{"compound": "Sn2Mg6Si", "space_group": "Immm", "method": "HSE06 + spin-orbit coupling", "carrier concentration n = p in the undoped material at room temperature [cm⁻³]": 5.3e+16, "carrier concentration n = p in the undoped material at 600 K [cm⁻³]": 3e+18, "carrier concentration n = p in the undoped material at 900 K [cm⁻³]": 1.6e+19}
{"compound": "In4Cu3AgTe8", "space_group": "P1", "method": "r²SCAN + spin-orbit coupling", "remark": "The undoped crystal's own electrons and holes change the coefficient by 10 μV/K or more up to 10¹⁸ per cm³ at 600 K and up to 10¹⁹ at 900 K, and the second set's often at heavier doping and lower temperature too. Those values, of which some even have their sign reversed, hang on the gap, and on giving electrons and holes the same relaxation time. r2SCAN usually makes a gap too narrow. HSE06 gives these bands a gap of 0.75 eV", "carrier concentration n = p in the undoped material at room temperature [cm⁻³]": 5.5e+15, "carrier concentration n = p in the undoped material at 600 K [cm⁻³]": 3.4e+17, "carrier concentration n = p in the undoped material at 900 K [cm⁻³]": 2.1e+18}
{"compound": "Sc2TeS2", "space_group": "Immm", "method": "HSE06 + spin-orbit coupling", "carrier concentration n = p in the undoped material at 900 K [cm⁻³]": 8.3e+15}
{"compound": "chalcopyrite SnCdSb2", "method": "r²SCAN + spin-orbit coupling", "remark": "The undoped crystal's own electrons and holes change the coefficient by 10 μV/K or more up to 10¹⁹ per cm³ at 300 K, up to 10¹⁹ at 600 K and up to 10²⁰ at 900 K, and the second set's often at heavier doping and lower temperature too. Those values, of which some even have their sign reversed, hang on the gap, and on giving electrons and holes the same relaxation time. r2SCAN usually makes a gap too narrow", "carrier concentration n = p in the undoped material at room temperature [cm⁻³]": 5.7e+17, "carrier concentration n = p in the undoped material at 600 K [cm⁻³]": 2.8e+18, "carrier concentration n = p in the undoped material at 900 K [cm⁻³]": 1e+19}
{"compound": "ordered In0.5Ga0.25Al0.25Te", "space_group": "C2", "method": "r²SCAN + spin-orbit coupling", "remark": "The undoped crystal's own electrons and holes change the coefficient by 10 μV/K or more up to 10¹⁹ per cm³ at 600 K and up to 10²⁰ at 900 K, and the second set's often at heavier doping and lower temperature too. Those values, of which some even have their sign reversed, hang on the gap, and on giving electrons and holes the same relaxation time. r2SCAN usually makes a gap too narrow. HSE06 gives these bands a gap of 0.70 eV", "carrier concentration n = p in the undoped material at room temperature [cm⁻³]": 4.1e+15, "carrier concentration n = p in the undoped material at 600 K [cm⁻³]": 1.5e+18, "carrier concentration n = p in the undoped material at 900 K [cm⁻³]": 1.3e+19}
{"compound": "Cs2PdC2", "space_group": "P-3m1", "method": "r²SCAN + spin-orbit coupling", "carrier concentration n = p in the undoped material at 900 K [cm⁻³]": 5.2e+15}
{"compound": "Sn2Ba", "space_group": "P-3m1", "method": "r²SCAN + spin-orbit coupling", "remark": "The undoped crystal's own electrons and holes change the coefficient by 10 μV/K or more up to 10¹⁹ per cm³ at 300 K, up to 10²⁰ at 600 K and up to 10²⁰ at 900 K, and the second set's often at heavier doping and lower temperature too. Those values, of which some even have their sign reversed, hang on the overlap, and on giving electrons and holes the same relaxation time. r2SCAN can close a real gap. HSE06 gives these bands no gap", "carrier concentration n = p in the undoped material at room temperature [cm⁻³]": 1.3e+19, "carrier concentration n = p in the undoped material at 600 K [cm⁻³]": 3.8e+19, "carrier concentration n = p in the undoped material at 900 K [cm⁻³]": 7.6e+19}
{"compound": "BaZn2Sb2", "space_group": "Pnma", "method": "HSE06 + spin-orbit coupling", "carrier concentration n = p in the undoped material at room temperature [cm⁻³]": 3.1e+18, "carrier concentration n = p in the undoped material at 600 K [cm⁻³]": 1.2e+19, "carrier concentration n = p in the undoped material at 900 K [cm⁻³]": 2.6e+19}